First-principles data

## rutile germanium oxide (#136), Y_Ge defect, charge 0, spin 1/2, about Cs symmetry, nucleus: O with 3 Ge at 1.87 to 1.92 Å, 2.52 Å from the atom with the most spin, mean of 2 alike
HSE results
principal ¹⁷O hyperfine value (smallest in size): 2.84 MHz
principal ¹⁷O hyperfine value (middle in size): 3.25 MHz
principal ¹⁷O hyperfine value (largest in size): -17.8 MHz
core-polarization part of the isotropic ¹⁷O hyperfine coupling: 5.44 MHz

## β-gallia, K_Ga defect, charge +1, spin 3/2, on the Ga site with 4 O at a mean 1.84 Å, about C1 symmetry, nucleus: O with 2 Ga at 1.98 to 1.99 Å and 1 K at 2.22 Å, with the most spin
HSE results
remark: a lower, rearranged state exists
principal ¹⁷O hyperfine value (smallest in size): 26.8 MHz
principal ¹⁷O hyperfine value (middle in size): 27.3 MHz
principal ¹⁷O hyperfine value (largest in size): -104 MHz
core-polarization part of the isotropic ¹⁷O hyperfine coupling: 37.6 MHz

## α-quartz SiO2 (P3221), P on Si's site next to Sn on Si's site, charge 0, spin 1/2, about C1 symmetry, nucleus: O with 2 Si at 1.61 to 1.62 Å, 3.33 Å from the atom with the most spin
HSE results
principal ¹⁷O hyperfine value (smallest in size): -15.8 MHz
principal ¹⁷O hyperfine value (middle in size): -15.9 MHz
principal ¹⁷O hyperfine value (largest in size): -21.7 MHz
core-polarization part of the isotropic ¹⁷O hyperfine coupling: 1.10 MHz

## monoclinic ZrO2 (P21/c), Y on Zr's site next to Y on Zr's site, charge -1, spin 1/2, about C1 symmetry, nucleus: O with 3 Zr at 2.06 to 2.17 Å, 2.69 Å from the atom with the most spin
HSE results
remark: this charge is never the stable one
principal ¹⁷O hyperfine value (smallest in size): -0.97 MHz
principal ¹⁷O hyperfine value (middle in size): -1.43 MHz
principal ¹⁷O hyperfine value (largest in size): -39.0 MHz
core-polarization part of the isotropic ¹⁷O hyperfine coupling: 10.7 MHz

## zircon-type hafnium orthosilicate, Co_Hf defect, charge -3, spin 1, about C2v symmetry, nucleus: O with 1 Si at 1.63 Å and 2 Hf at 2.05 to 2.38 Å, 4.57 Å from the atom with the most spin, mean of 2 alike
HSE results
principal ¹⁷O hyperfine value (smallest in size): -1.13 MHz
principal ¹⁷O hyperfine value (middle in size): -1.16 MHz
principal ¹⁷O hyperfine value (largest in size): -1.73 MHz
core-polarization part of the isotropic ¹⁷O hyperfine coupling: 0.04 MHz

## tetragonal strontium titanium oxide, Os_Ti defect, charge +3, spin 1/2, about C1 symmetry, nucleus: O with 1 Os at 1.89 Å, 1 Ti at 2.12 Å and 2 Sr at 2.76 to 2.82 Å, 1.89 Å from the atom with the most spin, mean of 2 alike
HSE results
remark: some of the distortion may be the host's own
principal ¹⁷O hyperfine value (smallest in size): 9.18 MHz
principal ¹⁷O hyperfine value (middle in size): 9.96 MHz
principal ¹⁷O hyperfine value (largest in size): -37.5 MHz
core-polarization part of the isotropic ¹⁷O hyperfine coupling: 12.6 MHz

## m-hafnium dioxide, Nb_Hf–F_i center, charge -1, spin 1/2, about C1 symmetry, nucleus: O with 3 Hf at 2.16 to 2.28 Å and 1 Nb at 2.18 Å, 2.18 Å from the atom with the most spin
HSE results
principal ¹⁷O hyperfine value (smallest in size): 4.43 MHz
principal ¹⁷O hyperfine value (middle in size): 5.25 MHz
principal ¹⁷O hyperfine value (largest in size): -7.57 MHz
core-polarization part of the isotropic ¹⁷O hyperfine coupling: 2.02 MHz

## c-indium sesquioxide, Tc_In defect, charge +3, spin 1/2, on the In site with 6 O at a mean 2.19 Å, about C2 symmetry, nucleus: O with 1 Tc at 1.78 Å and 1 In at 2.40 Å, 1.78 Å from the atom with the most spin, mean of 2 alike
HSE results
principal ¹⁷O hyperfine value (smallest in size): 3.45 MHz
principal ¹⁷O hyperfine value (middle in size): 9.26 MHz
principal ¹⁷O hyperfine value (largest in size): -9.95 MHz
core-polarization part of the isotropic ¹⁷O hyperfine coupling: -2.71 MHz

## corundum (aluminium oxide), Ca_Al–Cu_i center, charge +2, spin 1, about C1 symmetry, nucleus: O with 1 Cu at 1.87 Å, 3 Al at 1.88 to 2.10 Å and 1 Ca at 2.33 Å, 1.87 Å from the atom with the most spin
HSE results
principal ¹⁷O hyperfine value (smallest in size): -0.78 MHz
principal ¹⁷O hyperfine value (middle in size): -0.91 MHz
principal ¹⁷O hyperfine value (largest in size): -54.3 MHz
core-polarization part of the isotropic ¹⁷O hyperfine coupling: 14.2 MHz

## rock salt magnesia, Li_Mg defect, charge +1, spin 1, about Cs symmetry, nucleus: O with 6 Mg at 2.08 to 2.14 Å, 2.95 Å from the atom with the most spin, mean of 2 alike
HSE results
remark: HSE06, which gave the structure, may spread the hole too far
principal ¹⁷O hyperfine value (smallest in size): 2.27 MHz
principal ¹⁷O hyperfine value (middle in size): 2.40 MHz
principal ¹⁷O hyperfine value (largest in size): -8.56 MHz
core-polarization part of the isotropic ¹⁷O hyperfine coupling: 3.03 MHz

## cassiterite (stannic oxide), Au_Sn defect, charge 0, spin 1/2, about C2h symmetry, nucleus: O with 1 Au at 2.02 Å and 2 Sn at 2.09 Å, 2.02 Å from the atom with the most spin, mean of 2 alike
HSE results
principal ¹⁷O hyperfine value (smallest in size): -12.6 MHz
principal ¹⁷O hyperfine value (middle in size): -13.0 MHz
principal ¹⁷O hyperfine value (largest in size): -24.9 MHz
core-polarization part of the isotropic ¹⁷O hyperfine coupling: 2.74 MHz

## cubic Y2O3 (Ia-3), Ge on Y's site next to N on O's site, charge +3, spin 1/2, on the Y site with 6 O at a mean 2.28 Å, about C1 symmetry, nucleus: O with 1 Ge at 1.94 Å and 3 Y at 2.34 to 2.40 Å, 2.87 Å from the atom with the most spin
HSE results
principal ¹⁷O hyperfine value (smallest in size): -3.94 MHz
principal ¹⁷O hyperfine value (middle in size): -4.06 MHz
principal ¹⁷O hyperfine value (largest in size): -14.2 MHz
core-polarization part of the isotropic ¹⁷O hyperfine coupling: 2.53 MHz

## HfZrO4 (hafnium zirconate) (#7), Ta_Hf–H_i center, polar orthorhombic phase, Hf and Zr in alternate (001) planes, charge -1, spin 1/2, about C1 symmetry, nucleus: O with 2 Zr at 2.05 to 2.16 Å, 1 Hf at 2.06 Å and 1 Ta at 2.75 Å, 2.75 Å from the atom with the most spin
HSE results
principal ¹⁷O hyperfine value (smallest in size): -9.23 MHz
principal ¹⁷O hyperfine value (middle in size): -9.26 MHz
principal ¹⁷O hyperfine value (largest in size): -11.8 MHz
core-polarization part of the isotropic ¹⁷O hyperfine coupling: 0.20 MHz

## InGaZnO4 (P2/m), N on O's site next to N on O's site, Ga and Zn ordered in rows, charge -1, spin 1/2, on the O site with 2 Ga and 2 Zn at a mean 2.03 Å and the O site with 2 Ga and 2 Zn at a mean 2.03 Å, about C1 symmetry, nucleus: O with 2 Ga at 1.87 to 2.19 Å and 2 Zn at 1.97 Å, 2.77 Å from the atom with the most spin
HSE results
principal ¹⁷O hyperfine value (smallest in size): -7.97 MHz
principal ¹⁷O hyperfine value (middle in size): -8.18 MHz
principal ¹⁷O hyperfine value (largest in size): -24.9 MHz
core-polarization part of the isotropic ¹⁷O hyperfine coupling: 4.25 MHz